First-principles data

We ran r2SCAN on CuFe2O2F4 (P42/mnm, tetragonal) and found that its ρ is 4.80 g/cm3, its energy relative to the most stable decomposition products is 49 meV/atom and its cohesive energy per atom is 4.48 eV/atom.

We ran r2SCAN+U on V4O7 (P-1) and found that its ρ is 4.71 g/cm3.

When Ba2ThHfO6 (C2/m, monoclinic) is calculated with r2SCAN, the ρ is 7.91 g/cm3 and the cohesive energy per atom is 6.96 eV/atom.

We ran r2SCAN on Rb2C6I (P-3m1, trigonal) and found that its ρ is 3.56 g/cm3, its energy relative to the most stable decomposition products is 49 meV/atom, its cohesive energy per atom is 5.76 eV/atom and its density of states at the Fermi level is 0.25 per eV per atom.